Calculated properties

C15 Ir2Sc [No. 227], neutral Ir antisite on the Sc site, 24-atom supercell, Ir-rich conditions
functional: DFT-LDA
remark: doubtful: it includes the strain energy of another functional's geometry
E_f: 1.9 eV